Simulation summary

Compound, Space group, System, Functional, Result
CuPt-ordered GaP₀.₅As₀.₅, -, "(11-20)-oriented surface, 3.9 Å thin film", PBEsol, E_vac − E_VBM 5.4 eV
Pd₈CuGe₂, "Immm, No. 71", "(001)-oriented surface, 17.2 Å thin film", SOGGA, DOS near E_F (about ±0.2 eV) 0.554 states/eV per atom
ZrIrIn₅, "P4/mmm, No. 123", "neutral indium vacancy defect (12-fold site), cell size N_atoms = 28", PBEsol, DOS near E_F (about ±0.4 eV) 0.408 states/eV per atom
La₃ScO, "R-3m, No. 166", "nitrogen replacing oxygen, 1/7 substitution", HSE06, energy of substitution 3.1 eV